DFT results

compound	symmetry	system	functional	remark	result
CdRhF₆	R-3	neutral interstitial Rh, 32-atom supercell, referenced to the pure elements	GGA-PBEsol	-	ΔEf 0.3 eV
PdAu₂Sn₂	C2/c	(001)-oriented surface, 13.1-Å-thick slab	rev-vdW-DF2	doubtful: it includes the strain energy of another functional's geometry	surface formation energy 0.9 J/m^2
CoAlCl₆	C2	nanosheet, 1 ML	rVV10	-	cleavage energy 0.3 J/m^2
LiCuZnHfS4	P222	-	vdW-DF3-opt2	-	max. Γ phonon freq. (computed cell) 398.8 cm⁻¹; formation energy referenced to the P-42m phases of Cu₂ZnHfS₄ and Li₂ZnHfS₄ 4.406 meV/atom
2H delafossite YCuO₂	-	substitutional Si impurity at the Cu site, 1 in every 8 substituted	SOGGA	-	net μ_spin per cell 0.985 μ_B; largest local spin magnetic moment μ_spin 0.108 μ_B
V₆SnGe	Pm-3	substitutional Sb impurity at the Sn site, 1 in every 4 substituted	LDA	-	density of states within about 0.4 eV of the Fermi energy 1.315 states/eV per atom
Pt	I4/mmm	Lu substituting for Pt, 1 in 36	MS-PBEl	doubtful: it includes the strain energy of another functional's geometry	energy of substitution -3.7 eV
Hf₄Zr₂S₃	P-1	-	r²SCAN	-	cell volume per atom 20 Å³/atom
HfPdZn₂	F-43m	(110)-oriented surface, 6.7-Å-thick slab	GGA-PBEsol	-	E_vac − EF 4.2 eV
PtNi₃Si₂	P4mm	-	OFR2	-	density of states within about 0.4 eV of the Fermi energy 0.246 states/eV per atom
Sr₄RhAg₂	C2/m	-	HSE	-	computed energy band gap 0.0 eV
WIrRh	P21/m	(010) surface, 4.3 Å film	HSE	-	computed energy band gap 0.0 eV